Calculated properties

With HSE06 hybrid DFT, we obtain for Ga2GeTe (I-42d) a complexity factor of the electrons in HSE06 of 0.9, an electron mass in HSE06, in the lightest direction of 0.07 mₑ, an electron mass in HSE06, in the heaviest direction of 0.07 mₑ, a least vertical distance from the electrons' band to the next, near its edge, in HSE06 of 0.01 eV, an assured complexity factor of the electrons in HSE06 of 0.9 and an assured density-of-states mass of the electrons in HSE06 of 0.06 mₑ.

With HSE06 hybrid DFT, we obtain for Os2Ge3 (P-4c2) a complexity factor of the electrons in HSE06 of 1.9, an electron mass in HSE06, in the lightest direction of 1.51 mₑ, an electron mass in HSE06, in the heaviest direction of 1.89 mₑ, a least vertical distance from the electrons' band to the next, near its edge, in HSE06 of 0.13 eV, an assured complexity factor of the electrons in HSE06 of 1.7 and an assured density-of-states mass of the electrons in HSE06 of 1.76 mₑ.

Calculations on In5As3Se3 (Pmm2) with HSE06 hybrid DFT yield a complexity factor of the electrons in HSE06 of 0.9, an electron mass in HSE06, in the lightest direction of 0.09 mₑ, an electron mass in HSE06, in the heaviest direction of 0.11 mₑ, a least vertical distance from the electrons' band to the next, near its edge, in HSE06 of 1.49 eV, an assured complexity factor of the electrons in HSE06 of 0.9 and an assured density-of-states mass of the electrons in HSE06 of 0.09 mₑ.

Calculations on GaZn2O2N (Cmc21) with HSE06 hybrid DFT yield a complexity factor of the electrons in HSE06 of 1, an electron mass in HSE06, in the lightest direction of 0.22 mₑ, an electron mass in HSE06, in the heaviest direction of 0.23 mₑ, an assured complexity factor of the electrons in HSE06 of 1, an assured density-of-states mass of the electrons in HSE06 of 0.22 mₑ and a least vertical distance from the electrons' band to the next, near its edge, in HSE06, up to 5 eV of 3.88 eV.

Calculations on CdAg2GeTe3Se (Cm) with HSE06 hybrid DFT yield a complexity factor of the electrons in HSE06 of 0.8, an electron mass in HSE06, in the lightest direction of 0.10 mₑ, an electron mass in HSE06, in the heaviest direction of 0.11 mₑ, a least vertical distance from the electrons' band to the next, near its edge, in HSE06 of 1.62 eV, an assured complexity factor of the electrons in HSE06 of 0.8 and an assured density-of-states mass of the electrons in HSE06 of 0.09 mₑ.

Calculations on SnInCuS4 thiospinel (Imma) with HSE06 hybrid DFT yield a complexity factor of the electrons in HSE06 of 2, an electron mass in HSE06, in the lightest direction of 0.40 mₑ, an electron mass in HSE06, in the heaviest direction of 0.54 mₑ, a least vertical distance from the electrons' band to the next, near its edge, in HSE06 of 0.00 eV, an assured complexity factor of the electrons in HSE06 of 2 and an assured density-of-states mass of the electrons in HSE06 of 0.71 mₑ.

With HSE06 hybrid DFT, we obtain for Tl3SiTe3 (P-1) a complexity factor of the electrons in HSE06 of 2.5, an electron mass in HSE06, in the lightest direction of 0.51 mₑ, an electron mass in HSE06, in the heaviest direction of 0.98 mₑ, a least vertical distance from the electrons' band to the next, near its edge, in HSE06 of 0.05 eV, an assured complexity factor of the electrons in HSE06 of 0.9 and an assured density-of-states mass of the electrons in HSE06 of 0.47 mₑ.

With HSE06 hybrid DFT, we obtain for In3SbSe6 (C2/m) a complexity factor of the electrons in HSE06 of 1.8, an electron mass in HSE06, in the lightest direction of 0.23 mₑ, an electron mass in HSE06, in the heaviest direction of 4.28 mₑ, a least vertical distance from the electrons' band to the next, near its edge, in HSE06 of 0.02 eV, an assured complexity factor of the electrons in HSE06 of 1.8 and an assured density-of-states mass of the electrons in HSE06 of 0.64 mₑ.

With HSE06 hybrid DFT, we obtain for ZnHgO2 (R-3m) a complexity factor of the electrons in HSE06 of 1.1, an electron mass in HSE06, in the lightest direction of 0.23 mₑ, an electron mass in HSE06, in the heaviest direction of 0.55 mₑ, an assured complexity factor of the electrons in HSE06 of 1.1, an assured density-of-states mass of the electrons in HSE06 of 0.40 mₑ and a least vertical distance from the electrons' band to the next, near its edge, in HSE06, up to 5 eV of 4.15 eV.

Calculations on Ga2Zn3Se6 (R3) with HSE06 hybrid DFT yield a complexity factor of the electrons in HSE06 of 0.9, an electron mass in HSE06, in the lightest direction of 0.17 mₑ, an electron mass in HSE06, in the heaviest direction of 0.20 mₑ, a least vertical distance from the electrons' band to the next, near its edge, in HSE06 of 0.91 eV, an assured complexity factor of the electrons in HSE06 of 0.9 and an assured density-of-states mass of the electrons in HSE06 of 0.18 mₑ.